Simulation summary

Within LAK + Landauer transport, Zn-decorated Σ7 twist boundary on (111) in face-centered cubic Cu (substituting for Cu, 0.86 solute atoms per nm²) (remark: the same calculation in r2SCAN missed its lab check on pure metals' clean boundaries; the solute changed the boundary's structure; may not be converged) is found to have an increase in resistance-area product over the clean boundary of -0.007 fΩ m², an AR of 0.0975 fΩ m², a mean reflection coefficient for electrons of 9.81 % and a G/A (Landauer) of 1.006 ×10¹⁵ S/m². Within LAK + Landauer transport, the H-decorated Σ3(112)/[11̄0] STGB in fcc-Al (interstitial, 2.56 solute atoms per nm²) (remark: the same calculation in r2SCAN missed its lab check on pure metals' clean boundaries; may not be converged) is found to have an increase in resistance-area product over the clean boundary of 0.061 fΩ m², an AR of 0.412 fΩ m², a mean reflection coefficient for electrons of 36.4 % and a G/A (Landauer) of 0.8821 ×10¹⁵ S/m².